DFT results

1. InGaZnO4 in the amorphous phase, O atom (bonded to 1 In, 1 Ga and 1 Zn; 2.68 Å from the defect) at an O vacancy with one H 2.4 Å away (charge -1; as H on metal; the missing O was bonded to 3 In and 1 Ga; the metals nearest to the vacant site are Ga at 1.4 Å, In at 1.9 Å, In at 2.1 Å, In at 2.5 Å and Ga at 3.4 Å): HSE06 on r²SCAN geometries (remark: such values missed their lab check; a learned potential made the glass; it may ionize in a larger cell; metals trap two of the electrons, and in HSE06 such forms are almost never as stable as charge +1; the sign means little, as η is near 1) quadrupole coupling C_Q of ¹⁷O 5.44 MHz
2. a-InGaO (In:Ga = 1:2), O atom (bonded to 1 In and 2 Ga; 3.46 Å from the defect) at an O vacancy (charge +2; the missing O was bonded to 1 In and 2 Ga; nearest metals Ga at 2.0 Å, Ga at 2.1 Å, In at 2.2 Å, Ga at 3.3 Å and Ga at 3.5 Å): r2SCAN (remark: such values missed their lab check; a learned potential made the glass) quadrupole coupling C_Q of ¹⁷O 4.64 MHz, field-gradient asymmetry η 0.41
3. amorphous In-Ga oxide (In:Ga = 2:1), O atom (bonded to 3 In at 2.07 to 2.14 Å), defect-free, quenched sample 5: r2SCAN (remark: such values missed their lab check; a learned potential made the glass) quadrupole coupling C_Q of ¹⁷O 5.44 MHz, field-gradient asymmetry η 0.23
4. amorphous indium gallium zinc oxide with an atomic ratio of In:Ga:Zn = 2:3:1, O atom (bonded to 2 In and 2 Ga at 1.86 to 2.62 Å), pristine structure from quench run 3: HSE06 on r²SCAN geometries (remark: such values missed their lab check; a learned potential made the glass) quadrupole coupling C_Q of ¹⁷O -3.01 MHz
5. amorphous In-Ga oxide (In:Ga = 1:5), O atom (bonded to 2 In and 2 Ga at 1.88 to 2.33 Å), defect-free, quenched sample 4: HSE06 on r²SCAN geometries (remark: such values missed their lab check; a learned potential made the glass; the sign means little, as η is near 1) quadrupole coupling C_Q of ¹⁷O -2.36 MHz
6. amorphous indium gallium zinc oxide with an atomic ratio of In:Ga:Zn = 3:1:1, O atom (bonded to 2 In and 1 Zn; 3.91 Å from the defect) at an O vacancy with one H 3.9 Å away (charge +1; as H on metal; the missing O was bonded to 1 In and 3 Zn; the metals nearest to the vacant site are Zn at 2.0 Å, Zn at 2.1 Å, Zn at 2.4 Å, In at 2.5 Å and In at 3.0 Å): r2SCAN (remark: such values missed their lab check; a learned potential made the glass) quadrupole coupling C_Q of ¹⁷O 4.83 MHz, field-gradient asymmetry η 0.59
7. a-GaZnO (Ga:Zn = 5:1), O atom (neighbours Ga at 1.86 Å (which has 4 O), Ga at 1.96 Å (4 O), Zn at 2.06 Å (5 O), Ga at 2.13 Å (6 O); 2.61 Å from the defect) at an O vacancy holding one H (charge +1; as H on metal; the missing O was bonded to 3 Ga; nearest metals Ga at 1.8 Å, Ga at 2.1 Å, Ga at 2.9 Å, Ga at 3.1 Å and Ga at 3.7 Å): LAK on r²SCAN geometries (remark: such values missed their lab check; a learned potential made the glass; includes a lasting rearrangement of the glass) quadrupole coupling C_Q of ¹⁷O 2.75 MHz, field-gradient asymmetry η 0.56
8. amorphous In-Zn oxide (In:Zn = 5:1), O atom (bonded to 2 In and 2 Zn at 2.00 to 2.26 Å), defect-free, quenched sample 4: HSE06 on r²SCAN geometries (remark: such values missed their lab check; a learned potential made the glass) quadrupole coupling C_Q of ¹⁷O -1.78 MHz
9. amorphous indium gallium zinc oxide with an atomic ratio of In:Ga:Zn = 1:4:1, O atom (bonded to 1 In and 2 Ga; 3.84 Å from the defect) at interstitial H (charge -1; as H on metal; nearest metals In at 1.8 Å, Ga at 2.2 Å, Ga at 2.5 Å, Ga at 2.7 Å and In at 2.8 Å): r2SCAN (remark: such values missed their lab check; a learned potential made the glass; usually not the lowest form at this charge; includes a lasting rearrangement of the glass) quadrupole coupling C_Q of ¹⁷O 4.16 MHz, field-gradient asymmetry η 0.18
10. amorphous indium gallium zinc oxide with an atomic ratio of In:Ga:Zn = 1:3:6, O atom (bonded to 4 Zn; 3.88 Å from the defect) at an O vacancy (charge +2; the missing O was bonded to 1 In, 1 Ga and 2 Zn; nearest metals Ga at 2.2 Å, Zn at 2.2 Å, Zn at 2.3 Å, In at 2.5 Å and Zn at 2.9 Å): LAK on r²SCAN geometries (remark: such values missed their lab check; a learned potential made the glass) quadrupole coupling C_Q of ¹⁷O 1.55 MHz
11. Ga2O3 in the amorphous phase, O atom (bonded to 3 Ga; 3.29 Å from the defect) at an O vacancy (charge +2; the missing O was bonded to 3 Ga; nearest metals Ga at 2.1 Å, Ga at 2.1 Å, Ga at 2.2 Å, Ga at 3.1 Å and Ga at 3.1 Å): r2SCAN (remark: such values missed their lab check; a learned potential made the glass) quadrupole coupling C_Q of ¹⁷O 6.30 MHz, field-gradient asymmetry η 0.29
12. a-InZnO (In:Zn = 2:1), O atom (bonded to 3 In; to 2 In and 1 Zn without the defect; 2.02 Å from the defect) at interstitial H (charge +1; as a hydroxyl; nearest metals In at 2.6 Å, Zn at 2.6 Å, In at 2.7 Å, In at 2.7 Å and In at 3.0 Å): r2SCAN (remark: such values missed their lab check; a learned potential made the glass; includes a lasting rearrangement of the glass) quadrupole coupling C_Q of ¹⁷O 3.51 MHz, field-gradient asymmetry η 0.88
13. amorphous In-Ga-Zn oxide (In:Ga:Zn = 3:2:1), O atom (bonded to 2 In and 1 Ga; 2.85 Å from the defect) at interstitial H (charge +1; as a hydroxyl; nearest metals Ga at 2.5 Å, In at 2.6 Å, In at 2.7 Å, In at 2.8 Å and In at 2.8 Å): r2SCAN (remark: such values missed their lab check; a learned potential made the glass) quadrupole coupling C_Q of ¹⁷O -2.72 MHz, field-gradient asymmetry η 0.70
14. a-InZnO (In:Zn = 1:1), O atom (bonded to 2 In and 2 Zn; 2.85 Å from the defect) at an O vacancy with one H 4.6 Å away (charge -1; as H on metal; the missing O was bonded to 3 In and 1 Zn; the metals nearest to the vacant site are In at 1.7 Å, In at 2.3 Å, In at 2.5 Å, In at 2.5 Å and Zn at 3.5 Å): r2SCAN (remark: such values missed their lab check; a learned potential made the glass; it may ionize in a larger cell; metals trap two of the electrons, and in HSE06 such forms are almost never as stable as charge +1) quadrupole coupling C_Q of ¹⁷O -1.43 MHz, field-gradient asymmetry η 0.85
15. amorphous Ga-Zn oxide (Ga:Zn = 2:1), O atom (bonded to 2 Ga and 1 Zn; 3.70 Å from the defect) at an O vacancy (charge 0; the missing O was bonded to 3 Ga; nearest metals Ga at 1.4 Å, Ga at 2.2 Å, Ga at 2.8 Å, Zn at 3.3 Å and Ga at 3.3 Å): r2SCAN (remark: such values missed their lab check; a learned potential made the glass) quadrupole coupling C_Q of ¹⁷O 5.75 MHz, field-gradient asymmetry η 0.16
16. a-InZnO (In:Zn = 1:2), O atom (bonded to 2 In and 2 Zn; 3.85 Å from the defect) at interstitial H (charge -1; as a hydroxyl; nearest metals Zn at 2.3 Å, Zn at 2.4 Å, In at 2.8 Å, Zn at 3.0 Å and In at 3.0 Å): HSE06 on r²SCAN geometries (remark: such values missed their lab check; a learned potential made the glass; it may ionize in a larger cell; metals trap two of the electrons, and in HSE06 such forms are almost never as stable as charge +1) quadrupole coupling C_Q of ¹⁷O 3.39 MHz
17. amorphous indium gallium zinc oxide with an atomic ratio of In:Ga:Zn = 2:1:3, O atom (bonded to 1 In and 2 Ga; 2.53 Å from the defect) at an O vacancy holding two H (charge 0; as two H on metals; the missing O was bonded to 3 In and 1 Zn; nearest metals In at 2.0 Å, In at 2.1 Å, Zn at 2.5 Å, In at 2.6 Å and Zn at 3.2 Å): LAK on r²SCAN geometries (remark: such values missed their lab check; a learned potential made the glass) quadrupole coupling C_Q of ¹⁷O 5.74 MHz
18. In2O3 in the amorphous phase, O atom (bonded to 4 In; 2.46 Å from the defect) at an O vacancy holding two H (charge 0; as two H on metals; the missing O was bonded to 4 In; nearest metals In at 2.1 Å, In at 2.2 Å, In at 2.4 Å, In at 2.9 Å and In at 3.9 Å): HSE06 on r²SCAN geometries (remark: such values missed their lab check; a learned potential made the glass) quadrupole coupling C_Q of ¹⁷O 1.91 MHz
19. amorphous indium gallium zinc oxide with an atomic ratio of In:Ga:Zn = 5:1:3, O atom (bonded to 1 In, 1 Ga and 2 Zn; 3.50 Å from the defect) at interstitial H (charge -1; as H on metal; nearest metals In at 1.8 Å, In at 1.9 Å, Zn at 2.8 Å, Ga at 2.9 Å and Zn at 3.2 Å): LAK on r²SCAN geometries (remark: such values missed their lab check; a learned potential made the glass; usually not the lowest form at this charge) quadrupole coupling C_Q of ¹⁷O 2.08 MHz
20. a-InGaO (In:Ga = 3:1), O atom (bonded to 2 In and 1 Ga; 3.63 Å from the defect) at an O vacancy holding one H (charge +1; as H on metal; the missing O was bonded to 4 In; nearest metals In at 2.0 Å, In at 2.2 Å, In at 2.4 Å, In at 2.6 Å and In at 3.3 Å): HSE06 on r²SCAN geometries (remark: such values missed their lab check; a learned potential made the glass) quadrupole coupling C_Q of ¹⁷O 4.94 MHz
21. a-GaZnO (Ga:Zn = 1:5), O atom (bonded to 4 Zn; 3.75 Å from the defect) at an O vacancy with one H 2.5 Å away (charge -1; as H on metal; the missing O was bonded to 1 Ga and 3 Zn; the metals nearest to the vacant site are Ga at 1.6 Å, Zn at 1.6 Å, Zn at 1.7 Å, Zn at 2.5 Å and Ga at 3.2 Å): HSE06 on r²SCAN geometries (remark: such values missed their lab check; a learned potential made the glass; metals trap two of the electrons, and in HSE06 such forms are almost never as stable as charge +1) quadrupole coupling C_Q of ¹⁷O 2.85 MHz
22. amorphous In-Zn oxide (In:Zn = 1:5), O atom (bonded to 4 Zn at 1.92 to 2.11 Å), defect-free, quenched sample 4: HSE06 on r²SCAN geometries (remark: such values missed their lab check; a learned potential made the glass) quadrupole coupling C_Q of ¹⁷O -1.98 MHz
23. a-InZnO (In:Zn = 1:3), O atom (bonded to 4 Zn; 3.92 Å from the defect) at interstitial H (charge -1; as a hydroxyl; nearest metals Zn at 2.4 Å, Zn at 2.7 Å, Zn at 2.7 Å, In at 2.8 Å and In at 2.9 Å): HSE06 on r²SCAN geometries (remark: such values missed their lab check; a learned potential made the glass; it may ionize in a larger cell; metals trap two of the electrons, and in HSE06 such forms are almost never as stable as charge +1; includes a lasting rearrangement of the glass) quadrupole coupling C_Q of ¹⁷O 1.68 MHz
24. a-GaZnO (Ga:Zn = 1:1), O atom (bonded to 2 Ga and 1 Zn at 1.84 to 2.11 Å), pristine structure from quench run 4: HSE06 on r²SCAN geometries (remark: such values missed their lab check; a learned potential made the glass; the sign means little, as η is near 1) quadrupole coupling C_Q of ¹⁷O -4.38 MHz